First-principles data

Formula & Symmetry & Case & Method & Remark & Result \\
\hline
CsClF & I4/mmm & - & LDA & doubtful & hole conductivity effective mass (directional harmonic mean) 3.561 m_e \\
Hf4N & Pm-3m & - & PET-OMat-S (machine-learned potential) & - & wavenumber of the lowest-lying optical phonon at the Brillouin zone centre (negative if imaginary) 105.5 cm⁻¹ \\
VNi2Ga3 & P4/mmm & - & GGA-PBEsol & - & volume per atom 12 A^3/atom \\
Ag2GaBTe3Se & P1 & - & GGA-PBEsol & - & mean Te NN distance 2.283 Å \\
ordered Cd0.75Mg0.25Se & R3m & - & HSE & without LO-TO splitting & ω_max(Γ) 297 cm⁻¹ \\
Sc3AgGa2 & P4/mmm & - & HSE & - & density of states within about 0.2 eV of the Fermi energy 0.442 states/eV per atom \\
SiN2 & Pa-3 & -2% uniaxial strain along [111] & HSE06+BSE & - & refractive index at λ = 589 nm from the Bethe–Salpeter equation 2.314 \\
Sr2ZnO3 & Pnma & biaxially strained by +2% in the (100) plane & TASK & - & theoretical lowest direct bandgap 4.275 eV \\
MgZn5O6 & P31m & - & r2SCAN+D4 & doubtful: it includes the strain energy of another functional's geometry & alloy formation enthalpy from the P63mc parent compounds ZnO and MgO -5.991 meV per atom \\
ScZn2 & Cmmm & - & r²SCAN & - & density of states within about 0.4 eV of the Fermi energy 0.618 states/eV per atom; Drude plasma energy ħω_p averaged over directions 5.703 eV; bulk resistivity × MFP, directional mean 9.844 10⁻¹⁶ Ω m²; energy difference ΔE with respect to the P6/mmm phase 0.10 meV per atom \\
Ti2Rh & I4/mmm & - & AM05 & - & density of states within about 0.2 eV of the Fermi energy 0.484 states/eV per atom; average vF 4.026 10⁵ m/s \\
K4CdAsP & R3m & - & LDA & - & ΔHf -0.4 eV/atom \\